DFT results

β-MoGe2, Mn_Ge center, substituted fraction x = 1/18 by DFT-LDA => density of states within about 0.4 eV of the Fermi level 0.352 states/eV per atom, spin polarisation near the Fermi level 17.02 %, net spin moment of the cell 3.646 μB, largest spin moment on one atom 3.302 μB
FrYPo2 (P63/mmc), neutral H interstitial, 32-atom cell by r2SCAN meta-GGA (remark: doubtful: the moment doesn't fit the electron count, so bands are partly filled on this k-mesh) => net spin moment of the cell 0.778 μB, largest spin moment on one atom 0.224 μB
Pt2IrY3Mg3(10-10) surface (P-62m), 18.9 Å thick film by HSE06 hybrid DFT (remark: doubtful: it includes the strain energy of another functional's geometry) => surface energy 1.20 J/m2
Zr4GeSi (P4/mcc) by r2SCAN meta-GGA => formation energy -0.83 eV/atom
Pd7Pt2(10-10) surface (P-62m), 19.7 Å thick film by mTASK => work function 4.94 eV
HgMg2Se3 (Cc) by HSE06 hybrid DFT => shortest distance between two atoms 2.575 Å
Rh3Ga (Pm-3m) by PET-OMat-S (machine-learned potential) => formation energy -0.26 eV/atom
Ga4N2PAs (Pm) by HSE06 hybrid DFT => density of states within about 0.4 eV of the Fermi level 0.059 states/eV per atom
TiHfS4 (C2/m), nanosheet, layer count 4 by HISS => electron affinity 5.47 eV
Au4MnY (P4/mmm) by HSE06 hybrid DFT => magnetic moment 0.70 μB/atom
La2Cu6P3 (P-62m), (10-10) surface, 6.2 Å film by DFT (PBEsol) => surface energy 1.11 J/m2
Cd4Se3Te (Amm2), Se_i× center, pure-element reservoirs, 32-atom supercell by PET-OMat-S (machine-learned potential) => formation energy 1.15 eV
InLa2Ge(110) surface (Amm2), 9.4 Å thick film by r2SCAN meta-GGA => surface energy 0.81 J/m2
Pt5Co (Cmmm) by MACE-MPA-0 (machine-learned potential) => shear modulus (Hill average) 81.79 GPa, Young's modulus (Hill average) 221.7 GPa, Poisson's ratio (Hill average) 0.355, longitudinal speed of sound in a polycrystal 4.376 km/s, transverse speed of sound in a polycrystal 2.072 km/s, elastic Debye temperature 281.3 K
Co2CuAs2O8 (P-1) by CHGNet 0.3.0 (machine-learned potential) => shear modulus (Hill average) 20.18 GPa, Young's modulus (Hill average) 53.46 GPa, Poisson's ratio (Hill average) 0.325, longitudinal speed of sound in a polycrystal 4.094 km/s, transverse speed of sound in a polycrystal 2.086 km/s, elastic Debye temperature 298.6 K
CoLi6O4 (P42/nmc), N_O center, substituted fraction x = 1/16 by DFT (PBEsol) => net spin moment of the cell 13 μB, largest spin moment on one atom 2.438 μB